1. InGaZnO4 (P2/m), oxygen vacancy complexed with a zinc vacancy, Ga and Zn ordered in rows, charge 0, on the O site with 2 Ga at 1.88 to 2.15 Å and 2 Zn at 1.97 Å, atom: Zn with 4 O at 1.92 to 2.13 Å, 2.2 Å from the defect: HSE06 ΔSCF on r2SCAN geometries (remark: such values missed their lab check, which had only other elements) Zn 2p binding energy shift with respect to the pristine bulk 0.97 eV